The recoil ejection of MoF from the surface of initially clean Mo(110) with 1.2 F atoms added per nm² (kick along the outward normal to the group MoF as a whole with ligands that it shared with its neighbours, which has 10 Mo-Mo and 2 F-Mo bonds to the surface and whose Mo lies 1.48 Å below the highest atom, 0.84 nm² cell at 0 K, one trajectory after a recoil of 9.008 eV) was studied in r²SCAN molecular dynamics, where its spin magnetic moment within the atom-centered spheres of the MoF at 14.63 fs into the trajectory equals 0.00 μB, its spin magnetic moment within the atom-centered spheres of the MoF at 29.58 fs into the trajectory equals 1.87 μB, its spin magnetic moment within the atom-centered spheres of the MoF at 45.95 fs into the trajectory equals 2.75 μB, its spin magnetic moment within the atom-centered spheres of the MoF at 62.73 fs into the trajectory equals 3.34 μB, its spin magnetic moment within the atom-centered spheres of the MoF at 84.95 fs into the trajectory equals 3.71 μB and its spin magnetic moment within the atom-centered spheres of the MoF at 111.1 fs into the trajectory equals 3.62 μB.